| Formula | Symmetry | Case | Method | Magnetization M [μB/atom] |
|---|---|---|---|---|
| CoFe3Ni2 | C2/m | (010) surface plane, 3.6 Å film | GGA-PBEsol | 2.00 |